Compound; Case; Theory; Remark; ΔEf at a hydrostatic volume change ΔV/V0 = -1.5% [meV]; ΔEf at a hydrostatic volume change ΔV/V0 = +1.5% [meV]; Change in defect formation energy at -2% biaxial strain in the (001) plane [meV]; Change in defect formation energy at +2% biaxial strain in the (001) plane [meV]; ΔEf at -1% strain under uniaxial stress along [100] [meV]; ΔEf at +1% strain under uniaxial stress along [100] [meV]
TiN; Co substitutional on Ti; GGA-PBEsol; not checked against measurements; -30; 27; -84; 40; -15; 10